Simulation summary

Calculations on Vac(Y)⁰ in Mg2YBiO6 (R3, #146) (supercell size: 40 atoms) with v2-sregTM yield a computed widest band gap in the vicinity of the Fermi level of 0.960 eV and a computed occupied-unoccupied gap of 0.495 eV.

With PBEsol, we obtain for Pt substituting for Nb in ferroelectric LiNbO3 (R3c) (1 in 8) a cell spin magnetic moment of 0.999 μB and a highest spin moment of any atom of 0.350 μB.